DFT results

intermediate minimum on the potential energy surface for the gas-phase ligand exchange Ta(CH3O)5 + AlH3 → TaH(CH3O)4 + AlH2(CH3O), singlet spin state, old bonds retained alongside the new; r²SCAN-D4//ωB97X-D3(BJ) (remark: not checked against measurements); H − H(separated reactants) at 298 K: -172.9 kJ mol⁻¹
the reactant complex of the gas-phase insertion HfCl4 + SiF2 → Hf(SiClF2)Cl3, singlet; PBE0-D3(BJ)//ωB97X-D3(BJ) (remark: not checked against measurements); H − H(separated reactants) at 298 K: -37.6 kJ mol⁻¹
MoO2I2···NH3 reactant complex on the gas-phase addition pathway to MoO(NH2)(OH)I2, S = 0; ωB97M-V//ωB97X-D3(BJ) (remark: not checked against measurements); H − H(separated reactants) at 298 K: -65.0 kJ mol⁻¹
reactant complex of the gas-phase protolysis Ir(EtCp)(cod) + HI → Ir(cod)I + EtCpH, singlet; EtCpH: 1-ethylcyclopentadiene, cod: 1,5-cyclooctadiene; ωB97M-V//ωB97X-D3(BJ) (remark: not checked against measurements); H − H(separated reactants) at 298 K: -26.3 kJ mol⁻¹
reactant complex of the gas-phase oxidative addition Rh(C2H4)(acac) + H2O → RhH(C2H4)(acac)(OH), singlet; acac: acetylacetonate; PBE0-D3(BJ)//ωB97X-D3(BJ) (remark: not checked against measurements); H − H(separated reactants) at 298 K: -88.9 kJ mol⁻¹
intermediate minimum on the potential energy surface for the gas-phase ligand exchange ZrCl4 + AlI3 → ZrCl3I + AlClI2, singlet spin state, old bonds retained alongside the new; ωB97M-V//ωB97X-D3(BJ) (remark: not checked against measurements); H − H(separated reactants) at 298 K: -71.6 kJ mol⁻¹
entrance-channel complex of the gas-phase TaI5 + SiH3 → TaI4 + SiH3I abstraction, calculated as a doublet; r²SCAN-D4//ωB97X-D3(BJ) (remark: not checked against measurements; strong spin-orbit coupling is left out); H − H(separated reactants) at 298 K: -16.2 kJ mol⁻¹
product complex for the gas-phase abstraction reaction MoF6 + SiH3 → MoF5 + SiH3F, calculated as a doublet; PBE0-D3(BJ)//ωB97X-D3(BJ) (remark: not checked against measurements); H − H(separated reactants) at 298 K: -286.2 kJ mol⁻¹